Compound	Space group	System	Theory	Remark	Result
monoclinic (P21/c) ZrO2 with In on 6.25% of the cation sites and compensating vacancies on 1.56% of the O sites	-	stress-free, one quasi-random Zr30In2O63 cell	DFT (r2SCAN)	not checked against measurements	direction-averaged optical permittivity 4.80
m-HfO2	-	missing O atom complexed with substitutional Y on the Hf site (VO–YHf), charge 0, spin 1/2, on the O site with 3 Hf at a mean 2.08 Å, about C1 symmetry, nucleus: O with 3 Hf at 2.10 to 2.26 Å and 1 Y at 2.29 Å, 4.5 Å from the atom with the most spin	r2SCAN on HSE06 geometries	-	CQ(¹⁷O) 1.70 MHz; ∫(ρ↑ − ρ↓) dV over the atom's Voronoi cell 0.045 electrons
Si3Ge (P-4m2) doped with arsenic to 7.5×10²⁰ cm⁻³ (2.08% of the silicon sites)	-	ordered alloy, periodic array of neutral dopants, site beside 2 Si and 2 Ge, at the undoped r2SCAN lattice, site symmetry mm2, no spin-orbit coupling	LAK on r2SCAN geometries	not checked against measurements; another form is close in energy, and other methods may prefer it	ΔE_VBM (doped minus undoped, host cores aligned) -0.053 eV; fraction of spectral weight preserved at the valence band edge 99 %; As character of the VBM 1.5 %; conduction-band shift ΔEc relative to the undoped crystal, aligned at the host cores -0.042 eV; unfolded spectral weight of the conduction band minimum 99 %; As-projected weight of the conduction-band edge 2.2 %
gas-phase ion-pair formation e⁻ + GaH2(OEt) → GaH2⁻ + OEt⁺ (rearranged) + e⁻	-	-	B2GP-PLYP-D3(BJ)//ωB97X-D3(BJ)	not checked against measurements	thermodynamic threshold energy at 0 K 9.30 eV
Si(100) 2×1 with both atoms of every dimer bearing one Cl	-	etch step (*Ge)2SiCl2 + Cl(g) → (*Ge)SiCl3 + *Ge• (Cl• breaking the Si-Ge back bond, from the Si side; once the site has reacted with 1 Cl2; Ge in place of two of the site's Si neighbours), 1.18 nm² cell	rev-vdW-DF2//r2SCAN+rVV10	r2SCAN+rVV10 missed its lab check on barriers; includes the strain of a crowded layer; semilocal DFT tends to lower or remove radicals' barriers; the path was followed in a higher electronic state; the saddle may be that of another motion; without the halogen atom's spin-orbit coupling	transition-state energy relative to the separated reactants -0.44 eV
cubic W	Im-3m	Pt solute atom at an W lattice site, coherent TB on (112),	DFT (r2SCAN)	not checked against measurements	segregation energy at the site closest to the fault plane (negative = bound) -0.673 eV; segregation energy at the lowest-energy site near the fault (negative = bound) -0.866 eV
Zn-on-Hf substitutional defect near the amorphous HfO2/amorphous InGaZn4O7 heterointerface	-	1.0 Å into the amorphous HfO2 from interface 1, at a site bonded to 5 O	HISS	one site in one model; the same calculation in HSE06 missed its lab check	Fermi level above the amorphous InGaZn4O7 VBM at which charge states +2 and 0 have equal formation energy 1.81 eV; Fermi level above the amorphous InGaZn4O7 VBM at which charge states 0 and -2 have equal formation energy 2.20 eV
N2H4/Si0.5Ge0.5(100) adsorption system, clean p(2×2) substrate with buckled dimers	-	coverage 0.82 per nm², intact	rev-vdW-DF2//r2SCAN+rVV10	the same calculation in r2SCAN+rVV10 missed its lab check; one random arrangement of the alloy	electronic adsorption energy ΔE_ads, exothermic negative -1.57 eV
the gas-phase ion-pair formation e⁻ + GaMe3(OH2) → GaMe2(OH2)⁺ + CH3⁻ + e⁻	-	-	ωB97M-V//ωB97X-D3(BJ)	not checked against measurements	thermodynamic threshold energy at 0 K 8.30 eV
aqueous conversion of [Ni(C4H4O6)(H2O)5] (octahedral, triplet, ligand bound by 1 carboxyl O, protonated at alcohol O ×2) to [Ni(C4H4O6)(H2O)3] (octahedral, triplet, ligand bound by 1 alcohol OH and 2 carboxyl O, protonated at alcohol O and coordinated alcohol O)	-	balanced by liquid water; ligand, in any protonation state: L-tartrate	r2SCAN-D4/SMD//B3LYP-D4 with no outer waters	not checked against measurements	ΔG⦵ at 25 °C -2.1 kJ mol⁻¹
wurtzite Al0.67Sc0.33N with P on 4.17% of the anion sites	-	stress-free, one quasi-random Al32Sc16P2N46 cell, single domain	DFT (r2SCAN)	not checked against measurements	piezoelectric constant e33 2.05 C m⁻²; piezoelectric constant e31 -0.60 C m⁻²; piezoelectric constant e15 -0.23 C m⁻²; e31,f -1.64 C m⁻²
gaseous TiCl3(StBu)	-	-	PBE0-D3(BJ)	-	shortest center-to-ligand Ti-Cl distance 2.170 angstrom; longest center-to-ligand Ti-Cl distance 2.185 angstrom; Ti-S bond distance, center to ligand 2.227 angstrom; partial charge on the central Ti from IAO population analysis 1.13 e; q_Bader(Ti), central atom 1.99 e